First-principles data

[r²SCAN+rVV10] bare W(110), MoCl5 adsorbed on a full inhibitor layer of aniline (bound by aniline → C6H6N* + ½ H2; 2.7 per nm²), less one molecule per cell,, 1.48 nm² cell (remark: not checked against measurements): energy of molecular adsorption, with negative values meaning bound = -5.21 eV
[ωB97M-V//r²SCAN+rVV10] a-HfO2 slab with 6.7 surface OH per nm², reaction O-[C3H9Si]* + GaCl3 → O-GaCl2* + [C3H9Si]Cl at a full inhibitor layer of (dimethylamino)trimethylsilane (bound by SiMe3(NMe2) + H* → SiC3H9* + C2H7N; 2.5 per nm²), less one molecule per cell,, cell footprint 1.19 nm² (remark: not checked against measurements; one patch of a glass that a learned potential made): saddle-point energy relative to the isolated reactants = 0.29 eV, reaction energy with the products still adsorbed, referenced to the separated reactants = -0.47 eV, energy of the separated products relative to the separated reactants = 0.12 eV
[transition-state theory on rev-vdW-DF2//r²SCAN+rVV10] bare TiN(100), reaction RuCpEt(CO)2 → Ru(C5H5)(CO)2* + Et* (RuCpEt(CO)2 = dicarbonyl(cyclopentadienyl)(ethyl)ruthenium) at a full inhibitor layer of bis(dimethylamino)dimethylsilane (bound by SiMe2(NMe2)2 → SiC4H12N* + C2H6N*; 1.1 per nm²), 1.78 nm² cell, gas at 10 Pa (remark: not checked against measurements; its electronic state is in doubt; other bonds change too; the inhibitors move aside, over an unknown barrier; with estimated vibrations): Arrhenius activation energy for reaction from the adsorbed state (250 °C) = 1.63 eV, log10 k_fwd (k_fwd in s⁻¹, adsorbed reactant) at 250 °C = -0.9, log10 of the rate constant of the reverse reaction in s⁻¹ at 250 °C = 4.6, log10 of the forward rate per site in s⁻¹ at 250 °C, ignoring the reverse reaction = -9.1
[transition-state theory on r²SCAN+rVV10] NH2-covered SiO2(101) in the α-cristobalite phase with an areal density of 4.9 NH2/nm², reaction N-H* + Hf(MeCp)2Me(OMe) → N-Hf(MeCp)2(OMe)* + CH4 (Hf(MeCp)2Me(OMe) = methoxo(methyl)bis(methylcyclopentadienyl)hafnium), 1.63 nm² surface unit cell, gas-phase pressure of 10 Pa (remark: this method missed its lab check on sticking probabilities; the slab has a lower form; the surface is metastable, as it has a lower form; with estimated vibrations): log10 of the net turnover frequency in s⁻¹ at 150 °C, neglecting competing reactions = -8.9, log10 of the net turnover frequency in s⁻¹ at 250 °C, neglecting competing reactions = -8.1, log10 of the net turnover frequency in s⁻¹ at 350 °C, neglecting competing reactions = -7.5, log10 of the net turnover frequency in s⁻¹ at 450 °C, neglecting competing reactions = -7.0
[transition-state theory on r²SCAN+rVV10] (0001) surface of wurtzite CoO bearing 5.7 bridging OH groups per square nanometre, representing cobalt native oxide, reaction O-H* + Hf(NMe2)4 → O-Hf(NMe2)3* + HNMe2 (Hf(NMe2)4 = tetrakis(dimethylamido)hafnium) at a full inhibitor layer of butylphosphonic acid (bound by BuPO3H2 → PC4H10O3* + H*; 2.8 per nm²), 1.40 nm² surface unit cell, gas-phase pressure of 10 Pa (remark: not checked against measurements; a surface atom is drawn up, over an unknown barrier; an unconfirmed saddle; other bonds change too; the true top may be higher; with estimated vibrations): base-10 logarithm of the Arrhenius A factor for reaction from the adsorbed precursor state in s⁻¹ at 250 °C = 9.9, log10 k_fwd (k_fwd in s⁻¹, adsorbed reactant) at 250 °C = 9.8
[r²SCAN+rVV10] bare Cu(111), bis(ethylcyclopentadienyl)ruthenium adsorbed on a full inhibitor layer of butylphosphonic acid (bound by BuPO3H2 → PC4H10O3* + ½ H2; 5.4 per nm²), less one molecule per cell,, 1.48 nm² cell (remark: not checked against measurements; the reference layer relaxed to a lower form): energy of molecular adsorption, with negative values meaning bound = -0.59 eV
[transition-state theory on HSE06-D3(BJ)//r²SCAN+rVV10] a-Al2O3 slab with 7.2 surface OH per nm², reaction Ru(acac)3 → Ru(acac)2* + acac* (Ru(acac)3 = tris(acetylacetonato)ruthenium), 2.22 nm² surface unit cell, gas-phase pressure of 10 Pa (remark: r2SCAN+rVV10 missed its lab check on sticking probabilities; a lower, reacted state exists; one patch of a glass that a learned potential made; the product can fall back, so it assumes a further step that takes 1 s; the slab has a lower form; with estimated vibrations): log10 of the net turnover frequency in s⁻¹ at 150 °C, neglecting competing reactions = -15.1, log10 of the net turnover frequency in s⁻¹ at 250 °C, neglecting competing reactions = -14.2, log10 of the net turnover frequency in s⁻¹ at 350 °C, neglecting competing reactions = -14.8, log10 of the net turnover frequency in s⁻¹ at 450 °C, neglecting competing reactions = -15.2
[transition-state theory on rev-vdW-DF2//r²SCAN+rVV10] Mo(110) with a (2×1) overlayer of 0.5 ML O in threefold hollow sites, reaction [C6H6N]* + HfCl4 → Cl* + [C6H6N]HfCl3* at a full inhibitor layer of aniline (bound by aniline → C6H6N* + ½ H2; 3.9 per nm²), less one molecule per cell,, 1.82 nm² surface unit cell, gas-phase pressure of 10 Pa (remark: not checked against measurements; from a constrained structure, not a true saddle; the top may be a constrained point on the way into the layer; with estimated vibrations): log10 k_fwd (k_fwd in s⁻¹, adsorbed reactant) at 250 °C = 5.2
[optB88-vdW//r²SCAN+rVV10] hydroxylated (0001) surface of wurtzite ZnO with 5.6 bridging OH groups per nm², reaction O-H* + Hf(NEtMe)4 → O-Hf(NEtMe)3* + HNEtMe (Hf(NEtMe)4 = tetrakis(ethylmethylamido)hafnium), cell footprint 1.08 nm² (remark: r2SCAN+rVV10 missed its lab check on barriers; crowded by its periodic images; other bonds change too; the polar slab has an unscreened field): saddle-point energy relative to the isolated reactants = -2.66 eV
[transition-state theory on rev-vdW-DF2//r²SCAN+rVV10] Mo native oxide, modeled as a-MoO3 with 4.1 OH/nm², reaction Ru(tmm)(CO)3 → Ru(tmm)(CO)2* + CO (Ru(tmm)(CO)3 = tricarbonyl(trimethylenemethane)ruthenium) at a full inhibitor layer of aniline (bound by aniline + OH* → C6H6N* + H2O; 2.7 per nm²), 1.46 nm² surface unit cell, gas-phase pressure of 10 Pa (remark: not checked against measurements; a structure isn't fully relaxed; from a constrained structure, not a true saddle; one patch of a glass that a learned potential made; with estimated vibrations): log10 of the net turnover frequency in s⁻¹ at 150 °C, neglecting competing reactions = -13.2, log10 of the net turnover frequency in s⁻¹ at 250 °C, neglecting competing reactions = -10.6, log10 of the net turnover frequency in s⁻¹ at 350 °C, neglecting competing reactions = -8.8
[r²SCAN+rVV10] O-MoO2Br*-bearing hydroxylated monoclinic ZrO2(-111) (4.5 bridging OH per nm²), from O-H* + MoO2Br2 → O-MoO2Br* + HBr, reaction MoO2Br* + H2 → (MoO2Br·H2)* (with its H-H bond parted), cell footprint 1.33 nm² (remark: not checked against measurements): ETS − EIS, with the adsorbed state as initial state (IS) = 1.72 eV, saddle-point energy relative to the isolated reactants = 1.53 eV
[r²SCAN+rVV10] AlN(0001), with NH2 on three in four of the top Al atoms and NH3 on the rest, carrying the product of N-H* + Ru(acac)3 → N-Ru(acac)2* + Hacac, reaction Ru(acac)2* + H2 → RuH(acac)* + Hacac, 1.00 nm² cell (remark: not checked against measurements; the polar slab has an unscreened field; the precursor's own reaction is doubtful): energy of the separated products relative to the separated reactants = 0.50 eV
[optB88-vdW//r²SCAN+rVV10] bare Ru(0001) slab, reaction [C8H18O3P]H* + Hf(NMe2)4 → [C8H18O3P]Hf(NMe2)3* + HNMe2 (Hf(NMe2)4 = tetrakis(dimethylamido)hafnium) at a full inhibitor layer of octylphosphonic acid (bound by OctPO3H2 → PC8H18O3* + ½ H2; 5.7 per nm²), cell footprint 1.57 nm² (remark: not checked against measurements; a lower path may exist; an inhibitor lifts off the surface, over an unknown barrier; from a constrained structure, not a true saddle): saddle-point energy relative to the isolated reactants = 9.52 eV, ETS − EIS, with the adsorbed state as initial state (IS) = 10.32 eV
[transition-state theory on rev-vdW-DF2//r²SCAN+rVV10] bare Co(0001) slab, reaction MoO2Cl2 → MoOCl2* + O* at a full inhibitor layer of butylphosphonic acid (bound by BuPO3H2 → PC4H10O3* + ½ H2; 5.4 per nm²), less one molecule per cell,, 1.47 nm² surface unit cell, gas-phase pressure of 10 Pa (remark: not checked against measurements; from a constrained structure, not a true saddle; the inhibitors move aside, over an unknown barrier; the top may be a constrained point on the way into the layer; with estimated vibrations): log10 k_fwd (k_fwd in s⁻¹, adsorbed reactant) at 400 °C = 3.8
[transition-state theory on ωB97M-V//r²SCAN+rVV10] (2×1)-reconstructed Si0.5Ge0.5(100) with each dimer atom capped by one H, reaction Ge-H* + B2H6 → Ge-B2H5* + H2, 1.22 nm² surface unit cell, gas-phase pressure of 10 Pa (remark: not checked against measurements; one random arrangement of the alloy; other bonds change too): 250 °C desorption rate constant of the gaseous product, as log10(k/s⁻¹) = 12.1